Calculated properties

At the PBEsol level, Y on Ta's site at the 1/2⟨111⟩ edge dislocation in Ta (Im-3m) (Burgers vector 1/2⟨111⟩, line along ⟨112⟩, glide plane (110), one defect per 8.0 Å of line) shows a nearest-neighbor distance of Y in the bulk of 2.94 Å and a q_Löwdin(Y), bulk of -0.34 e.